DFT results

PBEsol run on Ti2HfSiS8 (Pmmm), superlattice period 1 + 1 finished: mean bond length at the Si site for 6-fold coordination = 2.345 Å
SCAN run on Nb2GaC MAX phase (P63/mmc) finished: N(E) within ~0.4 eV of E_F = 0.404 states/eV per atom